First-principles data

| crystal | system | method | remark | result |
|---|---|---|---|---|
| clean Ru(0001) | reaction Ru(tmm)(CO)3 → Ru(tmm)(CO)2* + CO* (Ru(tmm)(CO)3 = tricarbonyl(trimethylenemethane)ruthenium) at a full inhibitor layer of 1,2,4-triazole (bound by triazole → C2H3N3*; 3.8 per nm²), less one molecule per cell,, 1.57 nm² periodic slab, gas held at 10 Pa | transition-state theory on rev-vdW-DF2//r2SCAN+rVV10 | not checked against measurements; from a constrained structure, not a true saddle; the inhibitors move aside, over an unknown barrier; the top may be a constrained point on the way into the layer; with estimated vibrations | log10(k/s⁻¹) from the adsorbed state at 250 °C 11.4 |
| clean Mo(110) | reaction [C4H9S]* + MoCp2H2 → H* + [C4H9S]MoH(C5H5)2 (MoCp2H2 = bis(cyclopentadienyl)dihydridomolybdenum) at a full inhibitor layer of butanethiol (bound by BuSH → C4H9S* + ½ H2; 5.9 per nm²), 1.54 nm² periodic slab, gas held at 10 Pa | transition-state theory on optB88-vdW//r2SCAN+rVV10 | not checked against measurements; a higher saddle may lie on the way; from a constrained structure, not a true saddle; other bonds change too; the top may be a constrained point on the way into the layer; with estimated vibrations | log10(k/s⁻¹) from the adsorbed state at 250 °C -39.7 |
| OH-terminated amorphous SiO2 (4.1 OH nm⁻²) | reaction O-[C5H15N2Si]* + MoO2Cl2 → O-MoOCl2(O[C5H15N2Si])* at a full inhibitor layer of tris(dimethylamino)(methyl)silane (bound by SiMe(NMe2)3 + H* → SiC5H15N2* + C2H7N; 1.4 per nm²), 1.45 nm² periodic slab, gas held at 10 Pa | transition-state theory on optB88-vdW//r2SCAN+rVV10 | not checked against measurements; a higher saddle may lie on the way; an unconfirmed saddle; one patch of a glass that a learned potential made; other bonds change too; the slab has a lower form; with estimated vibrations | log10(k/s⁻¹) from the adsorbed state at 400 °C 8.2 |
| bare W(110) | reaction [C2H5O]* + HfCp(NMe2)3 → NMe2* + [C2H5O]Hf(C5H5)(NMe2)2 (HfCp(NMe2)3 = (cyclopentadienyl)tris(dimethylamido)hafnium) at a full inhibitor layer of ethanol (bound by EtOH → C2H5O* + ½ H2; 6.7 per nm²), less one molecule per cell,, 1.48 nm² cell, gas at 10 Pa | transition-state theory on optB88-vdW//r2SCAN+rVV10 | not checked against measurements; a structure isn't fully relaxed; from a constrained structure, not a true saddle; its electronic state is in doubt; the reference layer relaxed to a lower form; with estimated vibrations | log10(k/s⁻¹) from the adsorbed state at 250 °C -32.0 |
| amorphous Al2O3 with 7.2 OH per nm² | reaction MoOF4 → MoOF3* + F* at a full inhibitor layer of (dimethylamino)trimethylsilane (bound by SiMe3(NMe2) + H* → SiC3H9* + C2H7N; 2.7 per nm²), 1.11 nm² cell, gas at 10 Pa | transition-state theory on HSE06-D3(BJ)//r2SCAN+rVV10 | not checked against measurements; from a constrained structure, not a true saddle; one patch of a glass that a learned potential made; the slab has a lower form; with estimated vibrations | log10(k/s⁻¹) from the adsorbed state at 400 °C 4.1 |
| OH-terminated amorphous Ta2O5 (4.7 OH nm⁻²) | reaction [C2H3O2]H* + Hf(NMe2)4 → [C2H3O2]Hf(NMe2)3* + HNMe2 (Hf(NMe2)4 = tetrakis(dimethylamido)hafnium) at a full inhibitor layer of acetic acid (bound by AcOH + OH* → C2H3O2* + H2O; 3.9 per nm²), less one molecule per cell,, 1.27 nm² periodic slab, gas held at 10 Pa | transition-state theory on optB88-vdW//r2SCAN+rVV10 | not checked against measurements; one patch of a glass that a learned potential made; the slab has a lower form; with estimated vibrations | log10(k/s⁻¹) from the adsorbed state at 250 °C 10.0 |
| OH-terminated amorphous HfO2 (6.7 OH nm⁻²) | reaction [C2H2N3]* + Hf(NMe2)4 → NMe2* + [C2H2N3]Hf(NMe2)3* (Hf(NMe2)4 = tetrakis(dimethylamido)hafnium) at a full inhibitor layer of 1,2,4-triazole (bound by triazole + OH* → C2H2N3* + H2O; 4.2 per nm²), less one molecule per cell,, 1.19 nm² periodic slab, gas held at 10 Pa | transition-state theory on ωB97M-V//r2SCAN+rVV10 | not checked against measurements; from a constrained structure, not a true saddle; one patch of a glass that a learned potential made; with estimated vibrations | log10(k/s⁻¹) from the adsorbed state at 250 °C 1.3 |
| NH2/NH-terminated amorphous Si3N4 (4.3 NH2/nm², 4.3 NH/nm²) | reaction [C5H7O2]* + Ru(EtCp)(NC4H4) → EtCp* + [C5H7O2]Ru(NC4H4) (Ru(EtCp)(NC4H4) = (ethylcyclopentadienyl)(pyrrolyl)ruthenium) at a full inhibitor layer of acetylacetone (enol) (bound by Hacac + NH2* → C5H7O2* + NH3; 3.4 per nm²), 1.16 nm² periodic slab, gas held at 10 Pa | transition-state theory on rev-vdW-DF2//r2SCAN+rVV10 | not checked against measurements; from a constrained structure, not a true saddle; its edge-sharing tetrahedra may be unusually reactive; one patch of a glass that a learned potential made; the slab has a lower form; with estimated vibrations | log10(k/s⁻¹) from the adsorbed state at 250 °C -57.5 |